Simulation summary

- amorphous ZrO2 on amorphous Al2O3, Zr atom (bonded to 6 O at 2.10 to 2.22 Å; 2.2 Å from the defect's centre; 2.6 Å into the amorphous ZrO2 from the interface) at an O vacancy (charge 0; 1.9 Å into the amorphous ZrO2 from the interface) in a stack: PBEsol ΔSCF on HSE06 geometries (remark: atoms' shifts narrowly missed their lab check; one small model of the interface) Zr 3d BE shift vs. the same atom without the defect -0.88 eV, initial-state Zr 3d binding energy shift relative to the same atom in the defect-free structure -0.36 eV, screening part of the defect-induced Zr 3d core-level shift (same atom, with vs. without the defect) -0.52 eV
- orthorhombic Hf<sub>0.5</sub>Zr<sub>0.5</sub>O<sub>2</sub>(100) film on an amorphous SiO<sub>2</sub> substrate, Zr atom (bonded to 6 O at 1.97 to 2.23 Å; 2.4 Å from the defect's centre; 3.8 Å into the orthorhombic Hf0.5Zr0.5O2 from the interface) at an O vacancy (charge +2; 5.9 Å into the orthorhombic Hf0.5Zr0.5O2 from the interface) in a stack: HSE06 ΔSCF (remark: atoms' shifts narrowly missed their lab check; one small model of the interface; the alloy is an ordered stand-in) Zr 3d BE shift vs. the same atom without the defect 0.25 eV